Compound & Case & Theory & Remark & C_Q(¹⁷O) [MHz] \\
\hline
amorphous oxide with a metal composition of In:Ga:Zn = 4:2:3 & O atom (bonded to 2 In and 2 Zn; 3.24 Å from the defect) at an O vacancy (charge +2; the missing O was bonded to 2 In and 2 Zn; nearest metals In at 2.2 Å, Zn at 2.3 Å, Zn at 2.4 Å, In at 2.5 Å and In at 3.4 Å) & HSE06 on r²SCAN geometries & such values missed their lab check; a learned potential made the glass; the sign means little, as η is near 1 & -1.67 \\
low-density a-InGaZnO4 (ρ = 5.53 g/cm³) & O atom (bonded to 1 In and 2 Ga; 2.89 Å from the defect) at an O vacancy holding one H (charge -1; as H on metal; the missing O was bonded to 1 In, 1 Ga and 1 Zn; nearest metals Ga at 1.8 Å, Zn at 1.9 Å, In at 2.6 Å, Ga at 2.8 Å and Ga at 3.4 Å) & LAK on r²SCAN geometries & such values missed their lab check; a learned potential made the glass; metals trap two of the electrons, and in HSE06 such forms are almost never as stable as charge +1 & 5.63 \\
amorphous oxide with a metal composition of In:Ga:Zn = 4:1:1 & O atom (bonded to 4 In at 2.17 to 2.31 Å), defect-free, melt-quenched sample 2 & LAK on r²SCAN geometries & such values missed their lab check; a learned potential made the glass & -1.96 \\
amorphous Ga-Zn oxide (Ga:Zn = 1:5) & O atom (bonded to 1 Ga and 2 Zn at 1.83 to 1.92 Å), defect-free, quenched sample 2 & LAK on r²SCAN geometries & such values missed their lab check; a learned potential made the glass & 4.31 \\